| formula | case | functional | remark | result |
|---|---|---|---|---|
| *AlClF → *AlF + *Cl on the Al/Co-terminated CoAl(110) facet | - | rev-vdW-DF2 | - | Al-Cl distance in the transition state (breaking bond) 2.59 Å; magnitude of the transition state's imaginary frequency (rigid slab) 81 cm-1; net Bader charge on the adsorbate in the transition state 0.18 e; zero-point correction to the forward barrier -0.01 eV |
| AlClF₂(a) → AlF₂(a) + Cl(a) on the Al-terminated (110) face of Al₃Ta | - | rev-vdW-DF2 | - | Al-Cl distance in the transition state (breaking bond) 5.13 Å; magnitude of the transition state's imaginary frequency (rigid slab) 26 cm-1; net Bader charge on the adsorbate in the transition state -1.23 e; zero-point correction to the forward barrier -0.01 eV |
| reaction AlCpCl2* → AlCpCl* + Cl* on Al/Ir-terminated IrAl(110) | - | rev-vdW-DF2 | the saddle has no imaginary mode on a rigid slab | Al-Cl distance in the transition state (breaking bond) 2.93 Å; net Bader charge on the adsorbate in the transition state -0.31 e; zero-point correction to the forward barrier -0.01 eV |
| decomposition AlH₂Cl* → AlH₂* + Cl* over Al-terminated γ-TiAl(110) | - | rev-vdW-DF2 | - | Al-Cl distance in the transition state (breaking bond) 3.08 Å; magnitude of the transition state's imaginary frequency (rigid slab) 73 cm-1; net Bader charge on the adsorbate in the transition state -1.39 e; zero-point correction to the forward barrier -0.05 eV |
| the reaction AlH(CH3)Cl* → AlH(CH3)* + Cl* on Al-terminated RuAl(100) | - | rev-vdW-DF2 | - | Al-Cl distance in the transition state (breaking bond) 3.52 Å; magnitude of the transition state's imaginary frequency (rigid slab) 28 cm-1; net Bader charge on the adsorbate in the transition state -0.53 e; zero-point correction to the forward barrier -0.02 eV |
| the reaction Al(acac)Cl2* → Al(acac)Cl* + Cl* on Al/Ni-terminated NiAl(110) | acac: acetylacetonate | rev-vdW-DF2 | - | Al-Cl distance in the transition state (breaking bond) 3.13 Å; magnitude of the transition state's imaginary frequency (rigid slab) 16 cm-1; net Bader charge on the adsorbate in the transition state -0.38 e; zero-point correction to the forward barrier -0.01 eV |